As1 O4 Rh1 (space group I41md) | r²SCAN | calculated smallest direct gap: 0.52 eV
SrSbS2Cl (space group Pnma) | r²SCAN | formation energy from the elements: -1.5 eV/atom
Ag1 Pb1 Th1 (space group P63mc) | PBEsol | atomic volume: 25 A^3/atom
K1 O1 Tl1 (space group C2/m) | r2SCAN+rVV10 | lowest Γ-point optical vibrational wavenumber: 55 1/cm | maximum phonon frequency ω_max at Γ (with NAC): 455 1/cm | lowest polar transverse optical phonon frequency ωTO: 121 1/cm | static birefringence: 0.89